Simulation summary

Formula & Space group & System & Theory & Result \\
\hline
MnFe3Al4(211) surface & I4/mmm & - & r2SCAN & surface energy 1.95 J/m2 \\
YRuSi & Pnma & - & r2SCAN & bulk modulus 138 GPa \\
BaSrBiInO6 & F-43m & - & r2SCAN & volume 14.8 Å³/atom \\
Pb8HfZr4Ti3O24 & I4mm & - & r2SCANh & volume 13.8 Å³/atom \\
Ag2Ga2Se3S & C2 & Pd on the Ga site (Pd(Ga)) & the study of a defect (r2SCAN, against HSE06's band edges) & defect's formation energy in mid-gap, under the growth that favours it 1.57 eV \\
KAgS(100) surface & Pnma & - & r2SCAN & surface energy 0.19 J/m2 \\
Fe3Ge2 & R-3m & double counting: fixed, kelvin: 600 & r2SCAN+DMFT at 600 K with a fixed double counting & magnetic ions' share of the states at the poorer edge of the gap by DMFT, taken as 0 if there is no gap or a wide band sets it 0.00 % \\
Ba6SnNb4O18 & R-3m & - & r2SCAN+rVV10 & shear modulus 71 GPa; Young's modulus 181 GPa \\